DFT results

crystal; case; theory; remark; result
amorphous Si3N4 with 4.3 NH2 and 4.3 NH per nm²; "reaction [C2H3O2]* + Ru(EtCp)(dmpd) → dmpd* + [C2H3O2]Ru(EtCp) (Ru(EtCp)(dmpd) = (2,4-dimethylpentadienyl)(ethylcyclopentadienyl)ruthenium) at a full inhibitor layer of acetic acid (bound by AcOH + NH2* → C2H3O2* + NH3; 4.3 per nm²), 1.16 nm² cell, gas at 10 Pa"; transition-state theory on r2SCAN+rVV10; "not checked against measurements; from a constrained structure, not a true saddle; its edge-sharing tetrahedra may be unusually reactive; one patch of a glass that a learned potential made; the final products' energy is unknown; the slab has a lower form; with estimated vibrations"; "lg(r_net / s⁻¹) per site, competing pathways excluded, T = 150 °C -57.4; lg(r_net / s⁻¹) per site, competing pathways excluded, T = 250 °C -46.6; lg(r_net / s⁻¹) per site, competing pathways excluded, T = 350 °C -39.2"
amorphous SiO2 with 4.1 OH/nm²; "reaction O-[C3H9Si]* + MoO2Cl2 → O-MoO2Cl* + [C3H9Si]Cl at a full inhibitor layer of (diethylamino)trimethylsilane (bound by SiMe3(NEt2) + H* → SiC3H9* + C4H11N; 2.8 per nm²), less one molecule per cell,, 1.45 nm² surface unit cell, gas-phase pressure of 10 Pa"; transition-state theory on rev-vdW-DF2//r2SCAN+rVV10; "not checked against measurements; one patch of a glass that a learned potential made; the slab has a lower form; with estimated vibrations"; "lg(r_net / s⁻¹) per site, competing pathways excluded, T = 250 °C -11.4; lg(r_net / s⁻¹) per site, competing pathways excluded, T = 400 °C -8.9; lg(r_net / s⁻¹) per site, competing pathways excluded, T = 550 °C -7.3"
bare W(110); "reaction [C3H8N]* + HfCp(NMe2)3 → NMe2* + [C3H8N]Hf(C5H5)(NMe2)2* (HfCp(NMe2)3 = (cyclopentadienyl)tris(dimethylamido)hafnium) at a full inhibitor layer of trimethylamine (bound by NMe3 → C3H8N* + ½ H2; 3.4 per nm²), less one molecule per cell,, 1.48 nm² cell, gas at 10 Pa"; transition-state theory on optB88-vdW//r2SCAN+rVV10; "not checked against measurements; a product has no bond to the surface, and might desorb; with estimated vibrations"; "lg(r_net / s⁻¹) per site, competing pathways excluded, T = 150 °C -25.7; lg(r_net / s⁻¹) per site, competing pathways excluded, T = 250 °C -22.2; lg(r_net / s⁻¹) per site, competing pathways excluded, T = 350 °C -19.7"
amorphous HfO2 with 6.7 OH per nm²; reaction MoCl5 → MoCl4* + Cl*, 1.19 nm² cell, gas at 10 Pa; transition-state theory on optB88-vdW//r2SCAN+rVV10; "r2SCAN+rVV10 missed its lab check on sticking probabilities; includes a rearrangement of the surface; one patch of a glass that a learned potential made; other bonds change too"; "lg(r_net / s⁻¹) per site, competing pathways excluded, T = 150 °C 4.2; lg(r_net / s⁻¹) per site, competing pathways excluded, T = 250 °C 4.1; lg(r_net / s⁻¹) per site, competing pathways excluded, T = 350 °C 4.1; lg(r_net / s⁻¹) per site, competing pathways excluded, T = 450 °C 3.9"
Ru(0001) (clean surface); "reaction Hf(MeCp)2Me(OMe) → Hf(MeCp)2(OMe)* + Me* (Hf(MeCp)2Me(OMe) = methoxo(methyl)bis(methylcyclopentadienyl)hafnium) at a full inhibitor layer of butylphosphonic acid (bound by BuPO3H2 → PC4H10O3* + ½ H2; 5.7 per nm²), 1.57 nm² surface unit cell, gas-phase pressure of 10 Pa"; transition-state theory on optB88-vdW//r2SCAN+rVV10; "not checked against measurements; a surface atom is drawn up, over an unknown barrier; from a constrained structure, not a true saddle; the final products' energy is unknown; the reference layer relaxed to a lower form; the top may be a constrained point on the way into the layer; with estimated vibrations"; "lg(r_net / s⁻¹) per site, competing pathways excluded, T = 150 °C -76.5; lg(r_net / s⁻¹) per site, competing pathways excluded, T = 250 °C -62.8; lg(r_net / s⁻¹) per site, competing pathways excluded, T = 350 °C -53.4"
Cu(100) (clean surface); reaction H2 → H* + H*, 1.01 nm² surface unit cell, gas-phase pressure of 10 Pa; transition-state theory on r2SCAN+rVV10; "this method missed its lab check on barriers; assumes that the H is carried off"; "lg(r_net / s⁻¹) per site, competing pathways excluded, T = 150 °C 0.9; lg(r_net / s⁻¹) per site, competing pathways excluded, T = 250 °C 1.3; lg(r_net / s⁻¹) per site, competing pathways excluded, T = 350 °C 1.5; lg(r_net / s⁻¹) per site, competing pathways excluded, T = 450 °C 1.8"
amorphous Al2O3 with 7.2 OH per nm²; "reaction [C5H7O2]* + WCl5 → Cl* + [C5H7O2]WCl4* at a full inhibitor layer of acetylacetone (enol) (bound by Hacac + OH* → C5H7O2* + H2O; 3.6 per nm²), less one molecule per cell,, 1.11 nm² cell, gas at 10 Pa"; transition-state theory on optB88-vdW//r2SCAN+rVV10; "not checked against measurements; a surface atom is drawn up, over an unknown barrier; from a constrained structure, not a true saddle; includes a rearrangement of the surface; one patch of a glass that a learned potential made; the product can fall back, so it assumes a further step that takes 1 s; the slab has a lower form; with estimated vibrations"; "lg(r_net / s⁻¹) per site, competing pathways excluded, T = 250 °C -1.5; lg(r_net / s⁻¹) per site, competing pathways excluded, T = 400 °C -4.4; lg(r_net / s⁻¹) per site, competing pathways excluded, T = 550 °C -6.2"